| Compound | Space group | Case | Functional | Remark | Result |
|---|---|---|---|---|---|
| BePb3S4 | I-42m | - | GGA-PBEsol | - | minimum optical phonon frequency ω_min at the Γ point (imaginary modes negative) -53.38 cm-1 |
| tetragonal Ag2CuAsO4 | I-4 | - | r²SCAN | - | minimum optical phonon frequency ω_min at the Γ point (imaginary modes negative) -64.28 cm-1 |
| rhombohedral Mg2Zn3SSe4 | R3m | (10-10) in-plane biaxial strain of +0.8% | r²SCAN | - | minimum optical phonon frequency ω_min at the Γ point (imaginary modes negative) 37.27 cm-1 |
| InGa3AlN5 | Imm2 | - | r²SCAN | - | minimum optical phonon frequency ω_min at the Γ point (imaginary modes negative) 100.7 cm-1; Tr(κL)/3 at 300 K 73.58 W/m-K; mean κ_lat of the monoisotopic crystal at T = 300 K 79.28 W/m-K |
| cubic Ba3MgO (barium magnesium oxide) | Pm-3m | - | LDA | - | minimum optical phonon frequency ω_min at the Γ point (imaginary modes negative) 42.44 cm-1 |
| tetragonal intermetallic Pd5AuIn2 | I4/mmm | - | PET-OMAD-S (machine-learned potential) | - | minimum optical phonon frequency ω_min at the Γ point (imaginary modes negative) 61.78 cm-1 |
| tetragonal ZrAuGe2 (zirconium gold germanide) | P4/nmm | - | GGA-PBEsol | - | minimum optical phonon frequency ω_min at the Γ point (imaginary modes negative) 30.02 cm-1 |
| AgGa2Ge | P4/mmm | - | HSE06 | - | minimum optical phonon frequency ω_min at the Γ point (imaginary modes negative) 40.53 cm-1 |
| tetragonal intermetallic TiMoCo6 | P4/mmm | - | GGA-PBEsol | - | minimum optical phonon frequency ω_min at the Γ point (imaginary modes negative) 176.0 cm-1 |
| monoclinic KRbPdO2 (potassium rubidium palladium oxide) | C2/m | - | GGA-PBEsol | - | minimum optical phonon frequency ω_min at the Γ point (imaginary modes negative) 74.00 cm-1 |
| trigonal Mn2AlSi2 (manganese aluminum silicide) | P-3m1 | - | HSE06 | not the ground state | minimum optical phonon frequency ω_min at the Γ point (imaginary modes negative) 70.43 cm-1 |
| Ba2GaNbO6 | I4/mmm | on the lattice of Sr2GaNbO6 | MACE-MPA-0+D3(BJ) (machine-learned potential) | - | minimum optical phonon frequency ω_min at the Γ point (imaginary modes negative) 140.4 cm-1 |